Task: estimate the r2SCAN+rVV10 result for the reaction [C7H5O2]* + Ru(tmm)(CO)3 → [C7H5O2]Ru(tmm)(CO)2* + CO (Ru(tmm)(CO)3 = tricarbonyl(trimethylenemethane)ruthenium) at a full inhibitor layer of benzoic acid (bound by PhCOOH + OH* → C7H5O2* + H2O; 3.4 per nm²) on a-SiO2 (4.1 OH/nm²) (lateral cell area: 1.45 nm²) (remark: one patch of a glass that a learned potential made; the slab has a lower form).
Answer: reacting Ru-O distance at the transition state 2.69 angstrom and reacting Ru-C distance at the transition state 2.90 angstrom

Q: What does r2SCAN+rVV10 give for the reaction Ru(tmm)(CO)3 → Ru(tmm)(CO)2* + CO (Ru(tmm)(CO)3 = tricarbonyl(trimethylenemethane)ruthenium) at a full inhibitor layer of (dimethylamino)trimethylsilane (bound by SiMe3(NMe2) → SiC4H12N* + CH3*; 0.9 per nm²) on bare noncrystalline Al2O3 (lateral cell area: 1.11 nm²) (remark: an unconfirmed saddle; one patch of a glass that a learned potential made)?
A: The reacting Ru-O distance at the transition state is 2.70 angstrom and the reacting Ru-C distance at the transition state is 2.78 angstrom.